Task: estimate the ωB97M-V without VV10//ωB97X-D3(BJ) result for gaseous BCl2(NHMe) (name: dichloro(methylamino)borane) (remark: not checked against measurements).
Answer: mean static electronic polarizability 9.51 Å³

Task: estimate the ωB97M-V without VV10//ωB97X-D3(BJ) result for gaseous Si(nPr)(OMe) (name: methoxo(propyl)silicon) (remark: not checked against measurements).
Answer: mean static electronic polarizability 13.1 Å³

Q: What does ωB97M-V without VV10//ωB97X-D3(BJ) give for gaseous SiH2(py) (name: dihydrido(pyridine)silicon) (remark: not checked against measurements)?
A: The mean static electronic polarizability is 16.6 Å³.

Q: What does ωB97M-V without VV10//ωB97X-D3(BJ) give for gaseous CrS3 (name: chromium trisulfide) (remark: not checked against measurements; spin-contaminated)?
A: The mean static electronic polarizability is 17.0 Å³.

Task: estimate the ωB97M-V without VV10//ωB97X-D3(BJ) result for gaseous WO2(OH) (name: hydroxodioxotungsten) (remark: not checked against measurements).
Answer: mean static electronic polarizability 7.19 Å³

Task: estimate the ωB97M-V without VV10//ωB97X-D3(BJ) result for gaseous TiCl3(NHtBu) (name: (tert-butylamido)trichlorotitanium) (remark: not checked against measurements).
Answer: mean static electronic polarizability 20.6 Å³

Q: What does ωB97M-V without VV10//ωB97X-D3(BJ) give for gaseous InMeEt (name: ethyl(methyl)indium) (remark: not checked against measurements)?
A: The mean static electronic polarizability is 13.5 Å³.

Q: What does ωB97M-V without VV10//ωB97X-D3(BJ) give for gaseous Mg(vinyl)Cl (name: chloro(vinyl)magnesium) (remark: not checked against measurements)?
A: The mean static electronic polarizability is 9.53 Å³.

Task: estimate the ωB97M-V without VV10//ωB97X-D3(BJ) result for gaseous HfCl2(OMe)2 (name: dichlorodimethoxohafnium) (remark: not checked against measurements).
Answer: mean static electronic polarizability 15.3 Å³

Task: estimate the ωB97M-V without VV10//ωB97X-D3(BJ) result for gaseous HfCp2Br2 (name: dibromobis(cyclopentadienyl)hafnium) (remark: not checked against measurements).
Answer: mean static electronic polarizability 26.6 Å³

Q: What does ωB97M-V without VV10//ωB97X-D3(BJ) give for gaseous NbOF3 (name: trifluorooxoniobium) (remark: not checked against measurements)?
A: The mean static electronic polarizability is 5.71 Å³.

Task: estimate the ωB97M-V without VV10//ωB97X-D3(BJ) result for gaseous ZrF4(NHMe2) (name: (dimethylamine)tetrafluorozirconium) (remark: not checked against measurements).
Answer: mean static electronic polarizability 10.5 Å³